| compound | symmetry | theory | absorption cross section per unit volume of a small sphere in water from 400 to 700 nm [μm²/μm³] | absorption cross section per unit volume of a small sphere in water from 700 to 1350 nm [μm²/μm³] |
|---|---|---|---|---|
| PtBiS | No. 198 | r2SCAN meta-GGA | 13 | 6.1 |